Crystal	Symmetry	lab value	Method	Theoretical Eg [eV]
HfTiMoCu	P4mm	-	TM	0.00
NaCa2SbO	P4/mmm	-	DFT-r2SCAN	1.02
NaScBi2O6	R3	-	SCAN0	2.60
RbPN2	Fd-3m	-	GAM	2.78
BeS	P4_2/mnm	BeS (F-43m): band gap 5.5 eV	LDA (VWN)	3.12
ZrIrRhNi	Pmmm	-	DFT-PBEsol	0.00
BaAs2B2O7	R32	-	DD-PBE0	6.28
MoRu3	Pm-3m	-	DFT-HSE06	0.00